{"compound": "W-Mn-Fe-Ga compound WMnFeGa", "space_group": "P-42m", "method": "LDA", "average DOS within approximately ±0.4 eV of the Fermi level [states/eV per atom]": 0.610}
{"compound": "Y-Zn-Al compound YZnAl", "space_group": "P6₃/mmc", "method": "HSE06", "average DOS within approximately ±0.4 eV of the Fermi level [states/eV per atom]": 0.463}
{"compound": "V-Co compound V₁₁Co", "space_group": "Immm", "system": "+2.4% uniaxial strain along [001], other dimensions held", "method": "HSE06", "average DOS within approximately ±0.4 eV of the Fermi level [states/eV per atom]": 0.925, "ΔE vs. the undeformed cell [meV atom⁻¹]": 6.543, "uniaxial tensile stress (negative in compression) [GPa]": 6.731}
{"compound": "Zr₈SiC₃", "space_group": "R-3m", "method": "PBEsol", "average DOS within approximately ±0.4 eV of the Fermi level [states/eV per atom]": 0.559}
{"compound": "TiMo₃Se₂Te₆", "space_group": "P3m1", "system": "on the lattice of ZrMo3Se2Te6", "method": "vdW-DF2", "average DOS within approximately ±0.4 eV of the Fermi level [states/eV per atom]": 0.358}
{"compound": "SrPbCuO₂F₂", "space_group": "Cmcm", "method": "r2SCAN", "average DOS within approximately ±0.4 eV of the Fermi level [states/eV per atom]": 0.155, "Hill-averaged shear modulus G_H [GPa]": 41.93, "modulus of elasticity (Hill average) [GPa]": 110.6, "Poisson's ratio (Voigt–Reuss–Hill average)": 0.319, "longitudinal wave velocity of the polycrystalline aggregate [km s⁻¹]": 4.778, "polycrystalline transverse sound velocity [km s⁻¹]": 2.466}
{"compound": "ZrTaMo₂S₈ (zirconium tantalum molybdenum sulfide)", "space_group": "Pmm2", "method": "r2SCAN", "average DOS within approximately ±0.4 eV of the Fermi level [states/eV per atom]": 0.469}
{"compound": "Ta4CrW3N4", "space_group": "I4mm", "system": "-1.5% biaxial strain in the (001) plane", "method": "r2SCAN", "average DOS within approximately ±0.4 eV of the Fermi level [states/eV per atom]": 0.271, "mean in-plane stress σ_∥ (positive = tensile) [GPa]": -10.38}
{"compound": "WCrNi6", "space_group": "Pmm2", "system": "-2% uniaxial strain along [010]", "method": "vdW-DF2", "average DOS within approximately ±0.4 eV of the Fermi level [states/eV per atom]": 0.894, "highest spin moment of any atom [μB]": 1.011}
{"compound": "NbMo₂Si₃C₆", "space_group": "P3m1", "method": "HSE06", "average DOS within approximately ±0.4 eV of the Fermi level [states/eV per atom]": 0.267}
{"compound": "güggenite (MgCu₂O₃)", "method": "SCAN", "average DOS within approximately ±0.4 eV of the Fermi level [states/eV per atom]": 0.348}
{"compound": "Mn-Fe-Pt compound MnFe₈Pt₃", "space_group": "Pmmm", "method": "HSE06", "remark": "not the ground state; doubtful: it relaxed to a cell whose proportions differ from the given one's by over 8%", "average DOS within approximately ±0.4 eV of the Fermi level [states/eV per atom]": 0.300, "spin polarisation in the vicinity of the Fermi level [%]": -32.05, "highest spin moment of any atom [μB]": 4.080}
{"compound": "TaNb₂SiC₄", "space_group": "P3m1", "system": "P3m1 order with 30% unlike pairs", "method": "r2SCAN", "average DOS within approximately ±0.4 eV of the Fermi level [states/eV per atom]": 0.391, "configurational energy relative to the ordered P3m1 structure containing 40% unlike pairs [meV atom⁻¹]": -4.815}
{"compound": "Ba-Cu-Au-Zn compound Ba₈Cu₃Au₃Zn₂", "space_group": "Fmm2", "system": "Fmm2 order with 25% unlike pairs", "method": "HSE06", "average DOS within approximately ±0.4 eV of the Fermi level [states/eV per atom]": 0.617}
{"compound": "PbRuO₃ (lead ruthenium oxide)", "space_group": "Pnma", "method": "PBEsol", "average DOS within approximately ±0.4 eV of the Fermi level [states/eV per atom]": 0.669, "spin polarisation in the vicinity of the Fermi level [%]": -14.35, "highest spin moment of any atom [μB]": 0.581}
{"compound": "Mg₄Nb₄FeRu₃Ni₄", "space_group": "P-43m", "method": "PBEsol", "average DOS within approximately ±0.4 eV of the Fermi level [states/eV per atom]": 0.777}
{"compound": "W₄NiGaS₈ (tungsten nickel gallium sulfide)", "space_group": "F-43m", "method": "HSE12s", "remark": "doubtful: the average over energy may be far from the value at the Fermi level itself, and can even change the other way", "average DOS within approximately ±0.4 eV of the Fermi level [states/eV per atom]": 0.390}
{"compound": "Ti-Ir-Co compound Ti₃IrCo₂", "space_group": "P-3m1", "system": "+2% uniaxial strain along [1-100]", "method": "PBEsol", "average DOS within approximately ±0.4 eV of the Fermi level [states/eV per atom]": 1.013, "spin polarisation in the vicinity of the Fermi level [%]": 9.81, "highest spin moment of any atom [μB]": 1.144, "ΔE vs. the undeformed cell [meV atom⁻¹]": 3.003, "uniaxial tensile stress (negative in compression) [GPa]": 3.578}
{"compound": "Nb₈Co₄SnSb₃ (niobium cobalt tin antimonide)", "space_group": "Cm", "system": "on the lattice of Hf8Co4SnSb3", "method": "r2SCAN", "average DOS within approximately ±0.4 eV of the Fermi level [states/eV per atom]": 0.598, "spin polarisation in the vicinity of the Fermi level [%]": 1.93, "highest spin moment of any atom [μB]": 1.518}
{"compound": "In₅GaN₅As", "space_group": "Cm", "system": "-2% biaxial strain in the (001) plane", "method": "optPBE-vdW", "average DOS within approximately ±0.4 eV of the Fermi level [states/eV per atom]": 0.077}
{"compound": "OsGaO₄ (osmium gallium oxide)", "space_group": "P2₁/c", "method": "rMS-RPBEl", "average DOS within approximately ±0.4 eV of the Fermi level [states/eV per atom]": 0.547}
{"compound": "LaCuSe₃ (lanthanum copper selenide)", "space_group": "R-3c", "method": "r2SCAN", "average DOS within approximately ±0.4 eV of the Fermi level [states/eV per atom]": 0.392}
{"compound": "Sc₆CuTeSe", "space_group": "P-62m", "method": "HSE06", "average DOS within approximately ±0.4 eV of the Fermi level [states/eV per atom]": 0.715}
{"compound": "HfZr₂PdNi₃As₄", "space_group": "Pm", "method": "HSE06", "average DOS within approximately ±0.4 eV of the Fermi level [states/eV per atom]": 0.162}
{"compound": "Sn₄Ta₄TeSe₃", "space_group": "I4mm", "system": "+1% biaxial strain in the (001) plane", "method": "rVV10", "average DOS within approximately ±0.4 eV of the Fermi level [states/eV per atom]": 0.419, "ΔE vs. the undeformed cell [meV atom⁻¹]": 2.213, "mean in-plane stress σ_∥ (positive = tensile) [GPa]": 1.459}
{"compound": "Cr₃Te₂Se₂", "space_group": "C2/m", "system": "spins alternating (010) planes", "method": "r2SCAN", "average DOS within approximately ±0.4 eV of the Fermi level [states/eV per atom]": 0.319, "highest spin moment of any atom [μB]": 3.417, "energy referenced to the state obtained from a ferromagnetic (FM) initial guess [meV per Cr atom]": 76.50}
{"compound": "Ni₁₂AlP₃ (nickel aluminum phosphide)", "space_group": "P4/mmm", "system": "at 3 GPa", "method": "r2SCAN", "average DOS within approximately ±0.4 eV of the Fermi level [states/eV per atom]": 0.720}
{"compound": "RuIrO4", "space_group": "Pmn21", "method": "MS1", "average DOS within approximately ±0.4 eV of the Fermi level [states/eV per atom]": 0.437}
{"compound": "Ta-Mo-W-Ni compound Ta₆MoW₄Ni", "space_group": "Imm2", "method": "HSE06", "average DOS within approximately ±0.4 eV of the Fermi level [states/eV per atom]": 0.541}
{"compound": "ZrTa2VS8", "space_group": "P2/m", "method": "LDA", "average DOS within approximately ±0.4 eV of the Fermi level [states/eV per atom]": 0.497, "spin polarisation in the vicinity of the Fermi level [%]": 24.92, "highest spin moment of any atom [μB]": 1.247}
{"compound": "Zr4HfWN6", "space_group": "C2/m", "method": "r2SCAN", "average DOS within approximately ±0.4 eV of the Fermi level [states/eV per atom]": 0.306, "Hill-averaged shear modulus G_H [GPa]": 75.59, "modulus of elasticity (Hill average) [GPa]": 197.7, "Poisson's ratio (Voigt–Reuss–Hill average)": 0.308, "longitudinal wave velocity of the polycrystalline aggregate [km s⁻¹]": 5.702, "polycrystalline transverse sound velocity [km s⁻¹]": 3.004}
{"compound": "VTi₂Si₃C₆", "space_group": "P3m1", "method": "r2SCAN", "average DOS within approximately ±0.4 eV of the Fermi level [states/eV per atom]": 0.276}